* Pd7Te (space group Fm-3m), (111) face: r²SCAN r2SCAN energy change on adsorption of H2O without dissociation -0.43 eV
* Nd3Pd5Sn5 (space group C2/m), (313) face: r²SCAN r2SCAN energy change on adsorption of H2O without dissociation -0.98 eV
* PdSe (space group P42/m), (210) surface: r²SCAN r2SCAN energy change on adsorption of H2O without dissociation -0.70 eV
* Zr3N2 (space group Immm), (100) face: r²SCAN r2SCAN energy change on adsorption of H2O without dissociation -0.87 eV
* TiNi2B4 (space group Immm), (112) face: r²SCAN r2SCAN energy change on adsorption of H2O without dissociation -0.86 eV
* Ta2Se (space group C2/m), (001) face: r²SCAN r2SCAN energy change on adsorption of H2O without dissociation -0.70 eV
* Sc3Co2Ga9 (space group Immm), (001) surface: r²SCAN r2SCAN energy change on adsorption of H2O without dissociation -0.96 eV
* TiCo4Ga3 (space group Im-3m), (110) face: r²SCAN r2SCAN energy change on adsorption of H2O without dissociation -0.96 eV
* BaAg12 (space group I4/mmm), (100) face: r²SCAN r2SCAN energy change on adsorption of H2O without dissociation -0.68 eV
* ScMg3Au2 (space group Pmc2_1), (010) face: r²SCAN r2SCAN energy change on adsorption of H2O without dissociation -0.71 eV
* L12 La3In, (111) face: r²SCAN r2SCAN energy change on adsorption of H2O without dissociation -0.78 eV
* FeAl (space group P4/mmm), (101) surface: r²SCAN r2SCAN energy change on adsorption of H2O without dissociation -0.34 eV
* TaMnB3 (space group Cmcm), (010) face: r²SCAN r2SCAN energy change on adsorption of H2O without dissociation -0.50 eV
* Zr5ZnPb3 (space group P6_3/mcm), (0001) face: r²SCAN r2SCAN energy change on adsorption of H2O without dissociation -0.97 eV
* Cu33Ag7 (space group P1), (001) surface: r²SCAN r2SCAN energy change on adsorption of H2O without dissociation -0.56 eV
* Pt3Ge (space group I4/mcm), (101) surface: r²SCAN r2SCAN energy change on adsorption of H2O without dissociation -0.42 eV
* La5Te7 (space group P-1), (12-1) face: r²SCAN r2SCAN energy change on adsorption of H2O without dissociation -0.86 eV
* WCoB (space group Pnma), (210) face: r²SCAN r2SCAN energy change on adsorption of H2O without dissociation -1.06 eV
* Ta2NbRu (space group Fm-3m), (110) face: r²SCAN r2SCAN energy change on adsorption of H2O without dissociation -0.85 eV
* HfAu2 (space group I4/mmm), (110) face: r²SCAN r2SCAN energy change on adsorption of H2O without dissociation -1.22 eV
* Mn2Ir (space group Cmcm), (131) face: r²SCAN r2SCAN energy change on adsorption of H2O without dissociation -0.55 eV
* MnFe6Ga6 (space group R-3m), (11-20) face: r²SCAN r2SCAN energy change on adsorption of H2O without dissociation -0.54 eV
* PdTl (space group P6_3/mmc), (10-10) face: r²SCAN r2SCAN energy change on adsorption of H2O without dissociation -0.30 eV
* TaWB (space group Cmcm), (111) face: r²SCAN r2SCAN energy change on adsorption of H2O without dissociation -1.00 eV